Calculated properties

[PBEsol+D3(BJ)] GaInTe₂ (R3m): energy of formation = -0.23 eV per atom
[PBEsol] ilmenite-type MnGeO3 (R-3), +1% uniaxial strain along [0001]: net moment = 0.00 μB per atom
[PBE] ScPb2TaO6 (Pmm2), Pmm2 order with 67% unlike pairs (remark: doubtful): hole mass (harmonic mean over directions) = 0.697 m_e
[PBEsol] ClMg₂N (R-3m), sheared by +4.5% between the [11-20] and [1-100] axes: mean electron mass = 0.24 electron masses
[PBEsol] MgO₈Sc₄Zn (F-43m), +1.2% uniaxial deformation along [001]: volume = 11.9 Å³ per atom
[PET-OMat-S (machine-learned potential)] HgY (Pm-3m): longitudinal speed of sound in a polycrystal = 3.239 km/s, transverse speed of sound in a polycrystal = 1.679 km/s, elastic Debye temperature = 189.2 K
[PBE] cubic BaCl₂, -1.5% uniaxial deformation along [001]: density = 3.478 g/cm³, mean distance to the nearest neighbour = 3.185 Å, shortest distance from Cl to its first shell of neighbours = 3.185 Å, longest distance from Cl to its first shell of neighbours = 3.185 Å, mean transverse strain = 0.399 % [experimental value: unstrained BaCl2 (orthorhombic C23, Pnma): density = 3.888 g/cm³]
[PET-OMat-S (machine-learned potential)] BiGe₂SbSe₅ (Cm): lowest optical phonon at the zone centre (negative if imaginary) = -67.61 cm⁻¹